First-principles data

When amorphous Si55P23Al22 oxide is calculated with r2SCAN+rVV10 (remark: a learned potential made the glass; this method failed its lab check; its conductivities tend to be low), the Allen-Feldman thermal conductivity at room temperature is 0.798 W/m-K and the α(300 K) is 0.474 mm²/s.